| Compound | Method | Remark | Energy change of the surface reaction, each species adsorbed on its own [eV] |
|---|---|---|---|
| IrF6* + B* → IrF5* + BF* on Ir(100) | RPBE//rev-vdW-DF2 | this method puts whole depositions too far uphill | -2.57 |